transition-state theory on ωB97M-V//r2SCAN+rVV10 predicts that the etch step (*O)3Si(OH) + HCl(g) + H2O(g) → (*O)3SiCl + H2O(g) + H2O(g) (HCl replacing OH, with H2O as the proton's relay) on amorphous SiO2 with 4.1 OH per nm² (at a site where one Si atom starts bonded to O at 1.59, O at 1.61, O at 1.64, O at 1.65 Å, 1.45 nm² cell) (remark: r2SCAN+rVV10 missed its lab check on barriers; a higher saddle may lie on the way; one patch of a glass that a learned potential made; one site of one small amorphous model; the products lie above the transition state; the saddle covers only a later part of the step; the surface is metastable, as it has a lower form) has a log10 of the rate coefficient in s⁻¹ for crossing the activation barrier from the adsorbed state, 25 °C of -7.8, a log10 of the rate coefficient in s⁻¹ for crossing the activation barrier from the adsorbed state, 250 °C of 0.7 and a log10 of the rate coefficient in s⁻¹ for crossing the activation barrier from the adsorbed state, 600 °C of 5.2.